| Compound | System | Functional | Eckart tunneling factor at the highest transition state (100 °C) | Eckart tunneling factor at the highest transition state (200 °C) | Eckart tunneling factor at the highest transition state (300 °C) | Eckart tunneling factor at the highest transition state (400 °C) |
|---|---|---|---|---|---|---|
| gas-phase reaction WCl5 + Si(OH)(OSiH3)3 → W(OH)Cl4 + SiCl(OSiH3)3 | second reactant: a molecular model of a lone silanol; surface modeled: silica | ωB97M-V//ωB97X-D3(BJ) | 1 | 1 | 1 | 1 |
| the gas-phase ligand exchange MoOCl3 + SiH(CH3)3 → MoH(O)Cl2 + SiCl(CH3)3 | - | ωB97M-V//ωB97X-D3(BJ) | 1 | 1 | 1 | 1 |